Calculated properties

With r²SCAN, we obtain for RbAu₂PSe₄ (I222) a directionally averaged hole effective mass (harmonic mean) of 0.630 m_0. Calculations on Pt3Cu2 (P4/m) with GGA-PBEsol yield a frequency of the lowest Γ-point optical mode (negative values denote imaginary frequencies) of 87.98 cm-1. With GGA-PBEsol, we obtain for Sn substituting for Bi in Pd₉Al₂Bi (P4/mmm) (substitution level 1/4) an average DOS within approximately ±0.4 eV of the Fermi level of 0.567 states/eV per atom. Calculations on the (100) surface of Ti2VO6 (Pnnm) (7.0 Å film) with HSE yield a mean nearest-neighbour (NN) spacing of 1.832 Å, a geometric slab thickness excluding atomic radii of 6.684 Å and a shortest interatomic distance d_min of 1.802 Å.